When Ni3Cl5Br (Cm) is calculated with rev-vdW-DF2, the average layer spacing d_avg is 5.755 Å.
When the (10-10) surface plane of Mg2PtSi (P6_3/mmc) (3.7 Å film) is calculated with DFT (PBE), the work function φ is 3.01 eV.
When the (1 1 0) surface plane of WMoGe2Si2 (P4mm) (4.6 Å film) is calculated with DFT (PBEsol), the calculated band-gap energy is 0.00 eV.
When neutral H in an interstitial position in Hf3TiO8 (I-42m) (24-atom cell) is calculated with DFT-LDA, the total magnetic moment per cell is 1 μ_B and the maximum local spin moment is 0.527 μ_B.
We ran HSE06@PBE on the (010) surface of SnSiO4 (Cmmm) (13.0 Å film) and found that its calculated smallest direct gap is 3.165 eV.
When As substituting for Si (next to 2 Si and 4 Ti) in HfTi3Si8 (C2) (1 in 24) is calculated with r2SCAN meta-GGA, the lattice parameter a is 3.570 Å, the length of lattice vector b is 13.91 Å, the c is 7.166 Å, the mean dopant–neighbour distance over the 6 closest atoms is 2.546 Å and the relative change in volume per atom is 0.700 %.
When a 2D form of rucklidgeite (PbBi2Te4) (2 layers) is calculated with optB86b-vdW, the mh* (harmonic average over directions) is 0.681 m_0.
We ran DFT-LDA on the (0 0 1) surface plane of FeB-type manganese monoboride (Pnma) (6.2 Å film) (remark: doubtful: it includes the strain energy of another functional's geometry) and found that its surface energy per unit area is 4.10 J/m2.
We ran DFT (PBEsol) on the (1 1 0) surface plane of cubic cesium hexafluoroaluminate (Fm-3m) (6.5 Å film) and found that its ionization potential is 6.29 eV.
We ran revPBE+D3(BJ) on CdHg2Te3 (Imm2) and found that its enthalpy of formation is -0.12 eV/atom.
We ran DFT (PBEsol) on a neutral missing In atom (site 3 of 3) in InGaAs2 (P3m1) (36-atom cell) and found that its average outward displacement of the defect's nearest neighbors is -0.440 Å and its greatest distance moved by any host atom is 0.501 Å.
We ran DFT (PBE) on the (1 1 0) surface plane of WGeSi (I4mm) (18.4 Å film) (remark: doubtful: it includes the strain energy of another functional's geometry) and found that its surface energy per unit area is 1.94 J/m2.